HfB2, (10-11) surface slab, ≈15-Å-thick layer / hybrid DFT (HSE06) / calculated VBM–CBM gap 0.00 eV
ordered Co2HfSi1.5Ge0.5 (space group Amm2) / HISS+SOC / D(E) averaged from about 0.4 eV below to about 0.4 eV above EF 0.271 states/eV per atom
La3CrAlS7 (space group P63), Cl substituting for S (site 1 of 3), 1 in 14 / r2SCAN+rVV10 / substitution energy 0.47 eV
FePtNi, (100) film, about 8 Å thick (on the ordered crystal's own axes), with Pd for the outermost Fe / optB86b-vdW / D(E) averaged from about 0.2 eV below to about 0.2 eV above EF 1.052 states/eV per atom / DOS spin polarization near EF -38.03 % / highest spin magnetic moment among all atomic sites 2.926 Bohr magnetons
MoFeIr6 (space group P4/mmm), neutral Mo vacancy, pure-element reservoirs, 32-atom supercell / r2SCAN+rVV10 (remark: not the ground state; doubtful: it includes the strain energy of another functional's geometry) / defect formation energy 3.63 eV
InGa2P3 (space group C2), (100)-oriented surface, film thickness 5.9 Å / hybrid DFT (HSE06) / specific surface energy 0.83 J m⁻²
Ta4FeZn (space group P4/mcc) / hybrid DFT (HSE06) / calculated VBM–CBM gap 0.00 eV
σ-Ni2P2O7 (space group P21/c), (010) surface, 4.9 Å film / DFT (r2SCAN) (remark: not the ground state) / ionization energy 7.08 eV
SbTeI (space group C2/m), Te-site S, 1 out of 12 / DFT (LDA) (remark: doubtful: it includes the strain energy of another functional's geometry) / substitution energy -0.36 eV
BaHfAs2 (space group P63/mmc), (11-20)-oriented surface, film thickness 8.0 Å / DFT-PBEsol / ionization energy 3.36 eV
rutile IrO2, Ir-site Zr, 1 out of 8 / DFT (r2SCAN) / unit-cell edge length a 4.545 Å / cell parameter along the c axis 3.171 Å / average bond length at the dopant site (6 nearest neighbors) 2.058 Å / volume change per atom 2.857 %
La4SnAsS2 (space group P2/m), neutral H interstitial, pure-element reservoirs, 32-atom supercell / MACE-MPA-0 (machine-learned potential) / defect formation energy -0.24 eV
K3BiO4 (space group P-1), (100)-oriented surface, film thickness 12.1 Å / DFT (r2SCAN) (remark: doubtful: it includes the strain energy of another functional's geometry) / specific surface energy 0.45 J m⁻²
Sr3RhN3 (space group P63/m) / v2-sregTM / D(E) averaged from about 0.4 eV below to about 0.4 eV above EF 0.617 states/eV per atom
LaNi4In6 (space group I-42m), (001)-oriented surface, film thickness 14.2 Å / DFT (r2SCAN) / D(E) averaged from about 0.2 eV below to about 0.2 eV above EF 0.692 states/eV per atom
RbGeO6I (space group P312), neutral Ar interstitial, pure-element reservoirs, 27-atom supercell / SevenNet-l3i5+D3(BJ) (machine-learned potential) / defect formation energy 0.09 eV
Ca5ZnO6 (space group C2/m), (010)-oriented surface, film thickness 10.0 Å / PBEsol+U (remark: doubtful: it includes the strain energy of another functional's geometry) / specific surface energy 1.38 J m⁻²
Sb3Se4 (space group R-3m), 2D sheet, layer number N = 1 / r2SCAN+D3(BJ) / cleavage energy Ecl 0.32 J m⁻²
HfSn2SiO8 (space group Immm) / DFT (r2SCAN) / CBM effective mass 0.33 m_e
La2PdZn (space group P21/m), Ga substituting for Zn, 1 in 8 / DFT (r2SCAN) / unit-cell edge length a 6.063 Å / unit-cell edge length b 4.701 Å / cell parameter along the c axis 8.108 Å / average bond length at the dopant site (9 nearest neighbors) 3.104 Å / volume change per atom 0.148 %
TaNb2WS8 (space group Imm2), neutral W-on-Nb antisite defect, 24-atom supercell / rVV10 (remark: doubtful: the cells may differ in a second way, such as a distortion that only some of them made, so their differences needn't come from the stated change) / D(E) averaged from about 0.4 eV below to about 0.4 eV above EF 0.540 states/eV per atom
ZrNbAlC (space group P-3m1), (11-20)-oriented surface, film thickness 8.0 Å / r2SCAN+rVV10+SOC / electron work function 3.25 eV
ordered In0.5Ga0.125Al0.375Sb (space group R3m), In-site Pb (site 1 of 2), 1 out of 8 / DFT (r2SCAN) / substitution energy 1.14 eV
CrSi4P4 (space group P1), neutral Si vacancy (site 4 of 4), 36-atom supercell / PBEsol+DMFT / max. long-lived d moment (PM state) 3.520 Bohr magnetons / largest instantaneous d-shell moment m_inst 3.706 Bohr magnetons